Simulation summary

With PBE+U, we obtain for SrFe2F8 (I422) a unit-cell parameter a of 5.293 Å and a unit-cell edge length c of 11.69 Å.
Calculations on VTaO4 (I41md) (+1% biaxial strain in the (001) plane) with DFT-PBEsol yield a unit-cell parameter a of 6.693 Å, a unit-cell edge length c of 5.893 Å, a ρ of 7.445 g/cc, a mean nearest-neighbor separation of 1.978 Å, a shortest V–neighbor distance in the first coordination shell of 1.978 Å and a d_max from V to its first coordination shell of 2.011 Å.